Computed values

| Formula | Space group | System | Functional | Remark | Result | measured |
|---|---|---|---|---|---|---|
| Ga2AlAsSb2 | P3m1 | - | PET-OMat-S (machine-learned potential) | - | volume 27.8 Å³/atom | - |
| PtCu5 | P2/m | - | EAM (force field) | - | volume 11.8 Å³/atom | - |
| PZT 50/50 (Pb2ZrTiO6) | P4/mmm | - | PBE | - | formation energy -2.33 eV/atom | - |
| scandium aluminum nitride (ScAl2N3) | P3m1 | (0001) plane strained biaxially by +2%, remaining dimensions unchanged | PET-OMat-S (machine-learned potential) | - | energy relative to the unstrained cell 11.46 meV/atom; mean in-plane stress, positive in tension 7.324 GPa | - |
| Ga-Al compound GaAl2 | P-3m1 | -2.4% equibiaxial strain in (0001) | PBEsol | doubtful: the k-mesh, or the interpolation on it, may be too coarse | volume 16.4 Å³/atom | - |
| Ga4PAsSb2 | P3m1 | - | PET-MAD-S 1.6 (machine-learned potential) | - | volume 25.1 Å³/atom | - |
| Ge7C | P3m1 | -1.6% equibiaxial strain in (0001) | GFN1-xTB (tight binding) | - | density of states within about 0.2 eV of the Fermi level 0.132 states/eV per atom; energy relative to the unstrained cell 5.648 meV/atom; mean in-plane stress, positive in tension -2.691 GPa | - |
| bismuth tantalum sulfide (BiTaS2) | R-3m | - | PBE | - | density 9.214 g/cm³; mean distance to the nearest neighbour 2.716 Å; lattice constant a 4.348 Å; lattice constant c 14.99 Å; mean distance from the Bi site to its 6 nearest neighbours 3.131 Å | - |
| ScSi2TaO8 | I-4m2 | -2% uniaxial deformation along [001] | optB86b-vdW | - | electron effective mass 1.91 m_e | - |
| tin vanadium oxide (Sn3V2O8) | - | 2D slab, +3.6% in-plane biaxial strain | PBEsol | - | hole mass (harmonic mean over directions) 1.401 m_e | - |
| In3B3N4P2 | P3m1 | - | LDA | - | density of states within about 0.4 eV of the Fermi level 0.286 states/eV per atom | - |
| indium gallium aluminum oxide (In2GaAlO6) | Cm | +2% equibiaxial strain in (001) | PBEsol | - | longest distance from In to its first shell of neighbours 2.277 Å; strain normal to the (001) plane -1.697 % | - |
| magnesium metasilicate (MgSiO3) | Cm | under 5 GPa pressure | r²SCAN | - | longest distance from Si to its first shell of neighbours 1.835 Å; change in volume -7.080 % | - |
| Magnéli phase V5O9 | P-1 | +2.4% biaxial strain in the (001) plane | PBEsol | - | longest distance from V to its first shell of neighbours 2.121 Å; strain normal to the (001) plane -1.889 % | - |
| tetragonal zirconium dioxide | - | - | LDA (VWN) | - | theoretical band gap 3.94 eV | band gap = 5.8 eV (tetragonal) |
| ordered Ta0.5Nb0.5P | Pmm2 | -2% equibiaxial strain in (001) | PBEsol | - | longest distance from P to its first shell of neighbours 2.505 Å; strain normal to the (001) plane 2.009 % | - |